- CrOCl, N substituting for O in a sheet, 25% N: DFT-r2SCAN (remark: doubtful) E_vac − EF 6.67 eV
- MoSn5 (I4/mcm), (100) surface, 10.7 Å film: HSEsol E_vac − EF 4.53 eV